{"compound": "NbTi3CN3", "space_group": "R3m", "system": "molybdenum substitutional on titanium (site 1 of 3), 1/12 substitution", "method": "DFT-PBEsol", "DOS within ~0.4 eV of EF [states/eV per atom]": 0.357}
{"compound": "α-Ta", "system": "zirconium at a substitutional site, 1/32 substitution", "method": "rVV10", "DOS within ~0.4 eV of EF [states/eV per atom]": 1.265}
{"compound": "HfSeTe", "space_group": "P3m1", "system": "neutral Se-on-Te antisite, 27-atom cell", "method": "r²SCAN+D3(BJ)", "DOS within ~0.4 eV of EF [states/eV per atom]": 0.113}
{"compound": "GaInNAs", "space_group": "R3m", "method": "PBEsol+SOC", "DOS within ~0.4 eV of EF [states/eV per atom]": 0.278}
{"compound": "Mn-Sn compound MnSn2", "space_group": "I4/mcm", "system": "molybdenum substitutional on manganese, dopant: Mo, 12.5%", "method": "DFT-PBE", "DOS within ~0.4 eV of EF [states/eV per atom]": 0.638, "near-EF spin polarization [%]": -15.53, "total magnetization of the cell [μ_B]": 15.44, "largest atomic spin magnetic moment [μ_B]": 2.545}
{"compound": "MoTaSe3Te", "space_group": "P3m1", "system": "neutral vacant selenium site (site 2 of 3), simulation box of 24 atoms", "method": "DFT-PBE", "remark": "doubtful: the average over energy may be far from the value at the Fermi level itself, and can even change the other way", "DOS within ~0.4 eV of EF [states/eV per atom]": 0.498}
{"compound": "Ti2TaNbB8", "space_group": "Pmmm", "method": "DFT-PBEsol", "DOS within ~0.4 eV of EF [states/eV per atom]": 0.240}
{"compound": "ruthenium palladium silicide RuPdSi4", "space_group": "R-3m", "system": "arsenic substitutional on silicon (10-fold site), dopant: As, 3.57%", "method": "DFT-PBE", "DOS within ~0.4 eV of EF [states/eV per atom]": 0.350}
{"compound": "SnSi4Ge4C", "space_group": "Cm", "method": "DFT-r2SCAN", "DOS within ~0.4 eV of EF [states/eV per atom]": 0.082}
{"compound": "HfTiN2", "space_group": "P4/mmm", "system": "neutral Ti vacancy, 32-atom cell", "method": "revTPSS", "DOS within ~0.4 eV of EF [states/eV per atom]": 0.381}
{"compound": "hafnium titanium carbide Hf2TiC3", "space_group": "P-3m1", "system": "neutral oxygen in an interstitial position, simulation box of 24 atoms", "method": "r²SCAN+rVV10", "DOS within ~0.4 eV of EF [states/eV per atom]": 0.135}
{"compound": "Sc2Pt3Si2", "space_group": "Pbam", "method": "DFT-PBE", "DOS within ~0.4 eV of EF [states/eV per atom]": 0.236}